{"compound": "gaseous Rh(OH)2⁻", "system": "triplet, anion of: dihydroxorhodium", "method": "r2SCAN-D4//ωB97X-D3(BJ)", "remark": "the singlet is spin-contaminated, so the true gap is probably about twice this", "Eel(S = 0) − Eel(S = 1) [eV]": 0.38}
{"compound": "gaseous Ta(SH)2⁻", "system": "triplet, anion of: bis(sulfanyl)tantalum", "method": "PBE0-D3(BJ)//ωB97X-D3(BJ)", "remark": "the singlet is spin-contaminated, so the true gap is probably about twice this; a ground state's spin is unsure", "Eel(S = 0) − Eel(S = 1) [eV]": 0.19}
{"compound": "gaseous Ir(acac)2⁺", "system": "triplet, cation of: bis(acetylacetonato)iridium", "method": "r2SCAN-D4//ωB97X-D3(BJ)", "remark": "the singlet is spin-contaminated, so the true gap is probably about twice this; an electronic state is unsure", "Eel(S = 0) − Eel(S = 1) [eV]": 0.09}
{"compound": "gaseous MoF4(NH2)⁻", "system": "triplet, anion of: amidotetrafluoromolybdenum", "method": "PBE0-D3(BJ)//ωB97X-D3(BJ)", "remark": "the singlet is spin-contaminated, so the true gap is probably about twice this", "Eel(S = 0) − Eel(S = 1) [eV]": 0.33}
{"compound": "gaseous TiCl2(NEtMe)⁻", "system": "triplet, anion of: dichloro(ethylmethylamido)titanium", "method": "PBE0-D3(BJ)//ωB97X-D3(BJ)", "remark": "the singlet is spin-contaminated, so the true gap may differ much", "Eel(S = 0) − Eel(S = 1) [eV]": 0.29}
{"compound": "gaseous PtOCl2", "system": "name: dichlorooxoplatinum", "method": "ωB97M-V//ωB97X-D3(BJ)", "remark": "the singlet is spin-contaminated, so the true gap may differ much; a ground state's spin is unsure", "Eel(S = 0) − Eel(S = 1) [eV]": 0.10}
{"compound": "gaseous WBr4", "system": "name: tungsten tetrabromide", "method": "PBE0-D3(BJ)//ωB97X-D3(BJ)", "remark": "the singlet is spin-contaminated, so the true gap is probably about twice this", "Eel(S = 0) − Eel(S = 1) [eV]": 0.32}
{"compound": "gaseous Si(NC4H8)⁻", "system": "triplet, anion of: (pyrrolidino)silicon", "method": "PBE0-D3(BJ)//ωB97X-D3(BJ)", "remark": "the singlet is spin-contaminated, so the true gap may differ much; a ground state's spin is unsure", "Eel(S = 0) − Eel(S = 1) [eV]": 0.12}
{"compound": "gaseous CoCl(CO)2", "system": "name: dicarbonylchlorocobalt", "method": "B2GP-PLYP-D3(BJ)//ωB97X-D3(BJ)", "remark": "the singlet is spin-contaminated, so the true gap is probably about twice this", "Eel(S = 0) − Eel(S = 1) [eV]": 0.45}
{"compound": "gaseous SnCp⁻", "system": "triplet, rearranged, anion of: (cyclopentadienyl)tin", "method": "B2GP-PLYP-D3(BJ)//ωB97X-D3(BJ)", "remark": "the singlet is spin-contaminated, so the true gap is probably about twice this", "Eel(S = 0) − Eel(S = 1) [eV]": 0.22}
{"compound": "gaseous IrF(NH2)⁻", "system": "triplet, anion of: amidofluoroiridium", "method": "r2SCAN-D4//ωB97X-D3(BJ)", "remark": "the singlet is spin-contaminated, so the true gap may differ much", "Eel(S = 0) − Eel(S = 1) [eV]": 0.18}
{"compound": "gaseous Ta(OH)2⁻", "system": "triplet, anion of: dihydroxotantalum", "method": "B2GP-PLYP-D3(BJ)//ωB97X-D3(BJ)", "remark": "the singlet is spin-contaminated, so the true gap is probably about twice this; spin-contaminated", "Eel(S = 0) − Eel(S = 1) [eV]": 0.21}